Simulation summary

| compound | symmetry | case | method | result |
|---|---|---|---|---|
| trigonal ordered In0.5Ga0.5S0.5Se0.5 | No. 156 | ultrathin sheet, 2 layers | PBE+D3(BJ) | EA 4.66 eV |
| rhombohedral NaBiAsBr | No. 160 | - | SevenNet-0+D3(BJ) (machine-learned potential) | atomic volume 27.9 Å³ per atom |
| cubic ordered Mg0.25Zn0.75Te | No. 215 | - | GGA-PBE | density 4.936 g/cm^3; average nearest-neighbor distance ⟨dNN⟩ 2.702 Å; a 6.265 Å; mean nearest-neighbour (NN) distance of magnesium for a coordination number of 4 2.785 Å; mean nearest-neighbour (NN) distance of zinc for a coordination number of 4 2.690 Å |
| tetragonal HfTaNbC3 | No. 107 | - | vdW-DF | density of states N(E) averaged over approximately EF ± 0.4 eV 0.320 states/eV per atom |